Calculated properties

Sr2ScRh4As3 [P-4m2] by DFT (r2SCAN) => ρλ along the worst axis 27.9 ×10⁻¹⁶ Ω m²
ZnPdMg [Imma] by DFT (r2SCAN) => ρλ along the worst axis 26.8 ×10⁻¹⁶ Ω m²
IrLa5Ge2 [Pbam] by DFT (r2SCAN) => ρλ along the worst axis 79.2 ×10⁻¹⁶ Ω m², degree of spin polarization of the current -9 %
Pt3HfLa2Ge4 [P-4m2] by DFT (r2SCAN) => ρλ along the worst axis 113 ×10⁻¹⁶ Ω m²